With PBEsol on HSE06 geometries, we obtain for the Ti-Li pair (Ti_Ga–Li_Ga) in monoclinic gallium sesquioxide (charge +1, spin 1, on the Ga site with 4 O at a mean 1.84 Å and the Ga site with 6 O at a mean 2.00 Å, about C1 symmetry) a net unpaired spin on all gallium atoms combined of -0.03 electrons, a net unpaired spin on all lithium atoms combined of -0.01 electrons, a net unpaired spin on all oxygen atoms combined of 2.04 electrons and a net unpaired spin on all titanium atoms combined of 0.00 electrons.
Calculations on the Sb-Ga pair (Sb_Sn–Ga_Sn) in tetragonal rutile tin(IV) oxide (charge +1, spin 1/2, about Cs symmetry) with PBEsol on HSE06 geometries yield a net unpaired spin on all gallium atoms combined of -0.01 electrons, a net unpaired spin on all oxygen atoms combined of 1.03 electrons, a net unpaired spin on all antimony atoms combined of 0.00 electrons and a net unpaired spin on all tin atoms combined of -0.03 electrons.
With r²SCAN on HSE06 geometries, we obtain for O on P's site next to S on P's site in zinc-blende GaP (space group F-43m) (charge +1, spin 1/2, about Cs symmetry) (remark: this charge is never the stable one) a net unpaired spin on all gallium atoms combined of 0.56 electrons, a net unpaired spin on all oxygen atoms combined of 0.10 electrons, a net unpaired spin on all phosphorus atoms combined of 0.28 electrons and a net unpaired spin on all sulfur atoms combined of 0.06 electrons.
With r²SCAN on HSE06 geometries, we obtain for the H-Ga pair (H_i–Ga_Mg) in MgO (magnesium monoxide) (space group Fm-3m) (charge -1, spin 1/2, about C3v symmetry) (remark: this charge is never the stable one) a net unpaired spin on all gallium atoms combined of 0.41 electrons, a net unpaired spin on all hydrogen atoms combined of 0.10 electrons, a net unpaired spin on all magnesium atoms combined of 0.07 electrons and a net unpaired spin on all oxygen atoms combined of 0.43 electrons.
Calculations on Ga-site Re (Re_Ga) in InGaZnO4 (indium gallium zinc oxide) (space group P2/m) (Ga and Zn ordered in rows, charge +2, spin 1, about Cs symmetry) with DD-PBE0 on HSE06 geometries yield a net unpaired spin on all gallium atoms combined of 0.01 electrons, a net unpaired spin on all indium atoms combined of 0.01 electrons, a net unpaired spin on all oxygen atoms combined of 0.53 electrons, a net unpaired spin on all rhenium atoms combined of 1.43 electrons and a net unpaired spin on all zinc atoms combined of 0.01 electrons.
Calculations on the vacancy-In pair (V_Ga–In_Ga) in wurtzite gallium mononitride (charge -1, spin 1, about Cs symmetry) with r²SCAN on HSE06 geometries yield a net unpaired spin on all gallium atoms combined of -0.04 electrons, a net unpaired spin on all indium atoms combined of 0.00 electrons and a net unpaired spin on all nitrogen atoms combined of 2.04 electrons.
Calculations on the N-Ga pair (N_O–Ga_Zn) in zincite (zinc monoxide) (charge +1, spin 1/2, about Cs symmetry) with r²SCAN on HSE06 geometries yield a net unpaired spin on all gallium atoms combined of 0.00 electrons, a net unpaired spin on all nitrogen atoms combined of 0.61 electrons, a net unpaired spin on all oxygen atoms combined of 0.27 electrons and a net unpaired spin on all zinc atoms combined of 0.13 electrons.
With r²SCAN on HSE06 geometries, we obtain for the Na-Ga pair (Na_i–Ga_Si) in α-quartz silicon(IV) oxide (charge +1, spin 1/2, about C1 symmetry) (remark: HSE06, which gave the structure, may spread the hole too far) a net unpaired spin on all gallium atoms combined of -0.01 electrons, a net unpaired spin on all sodium atoms combined of 0.00 electrons, a net unpaired spin on all oxygen atoms combined of 1.03 electrons and a net unpaired spin on all silicon atoms combined of -0.02 electrons.
Calculations on Ga on Si's site next to interstitial H in zinc-blende SiGe (space group F-43m) (an ordered alloy, charge -1, spin 1/2, about Cs symmetry) with hybrid DFT (HSE06) (remark: this charge is never the stable one; probably depends on the cell's size) yield a net unpaired spin on all gallium atoms combined of 0.01 electrons, a net unpaired spin on all germanium atoms combined of 0.38 electrons, a net unpaired spin on all hydrogen atoms combined of 0.05 electrons and a net unpaired spin on all silicon atoms combined of 0.56 electrons.